## the reaction CH2NC(CH3)NC* + O* → CHNC(CH3)NC* + OH* on Ir(111)
harmonic transition-state theory on optB88-vdW//rev-vdW-DF2 results
remark: the same calculation in rev-vdW-DF2 missed its lab check on barriers
log10 of the forward rate constant in site⁻¹ s⁻¹ at 200 °C and unit coverages: 3.0
log10 of the forward rate constant in site⁻¹ s⁻¹ at 300 °C and unit coverages: 4.7
log10 of the forward rate constant in site⁻¹ s⁻¹ at 400 °C and unit coverages: 5.9
log10(k_rev/s⁻¹) at 300 °C, per site at unit coverages: 5.5

## the reaction CCHCHCCCO* → CCHCHCC* + CO* on Rh(211)
harmonic transition-state theory on rev-vdW-DF2 results
remark: this method missed its lab check on barriers
log10 of the forward rate coefficient in s⁻¹ at 200 °C: 11.1
log10 of the forward rate coefficient in s⁻¹ at 300 °C: 11.6
log10 of the forward rate coefficient in s⁻¹ at 400 °C: 12.0
log10(k_rev/s⁻¹) at 300 °C, per site at unit coverages: 0.1

## Ta(NH)F3* isomerization to Ta(HF)NF2* on ε-TaN(10-11) (N termination)
harmonic transition-state theory on optB88-vdW//rev-vdW-DF2 results
remark: the same calculation in rev-vdW-DF2 missed its lab check on barriers; a lower path, on which other bonds change too, may exist; the barrier may be too low, as DFT didn't follow the whole path; a much lower path may exist
log10 of the forward rate coefficient in s⁻¹ at 200 °C: -11.4
log10 of the forward rate coefficient in s⁻¹ at 300 °C: -7.0
log10 of the forward rate coefficient in s⁻¹ at 400 °C: -3.9
lg(k_rev/s⁻¹) at 300 °C: 6.8

## Langmuir–Hinshelwood step H2* + Cl* → HCl* + H* on Al/Ir-terminated IrAl(110)
harmonic transition-state theory on r2SCAN+rVV10//rev-vdW-DF2 results
remark: the same calculation in rev-vdW-DF2 missed its lab check on barriers; only an estimate, as no saddle converged
log10 of the forward rate constant in site⁻¹ s⁻¹ at 200 °C and unit coverages: -3.8
log10 of the forward rate constant in site⁻¹ s⁻¹ at 300 °C and unit coverages: -1.5
log10 of the forward rate constant in site⁻¹ s⁻¹ at 400 °C and unit coverages: 0.2
log10(k_rev/s⁻¹) at 300 °C, per site at unit coverages: 1.3